- amorphous SiO2 with 4.1 OH per nm², reaction [C4H10O2Si]H* + HfCp(NMe2)3 → [C4H10O2Si]Hf(C5H5)(NMe2)2* + HNMe2 (HfCp(NMe2)3 = (cyclopentadienyl)tris(dimethylamido)hafnium) at a full inhibitor layer of butyltrihydroxysilane (bound by Si(nBu)(OH)3 + H* → SiC4H11O2* + H2O; 2.8 per nm²), 1.45 nm² cell, gas at 10 Pa: transition-state theory on r²SCAN+rVV10 (remark: not checked against measurements; from a constrained structure, not a true saddle; one patch of a glass that a learned potential made; the slab has a lower form; the true top may be higher; with estimated vibrations) Arrhenius activation energy for reaction from the adsorbed state (250 °C) 0.68 eV, log10 of the frequency factor for reaction of the adsorbed molecule in s⁻¹ at 250 °C 10.2, log10 of the surface reaction rate constant relative to the adsorbed state, k in s⁻¹, T = 250 °C 3.7, log10(k_rev/s⁻¹) at 250 °C -0.3, log10 of the reactive sticking coefficient at 250 °C -6.9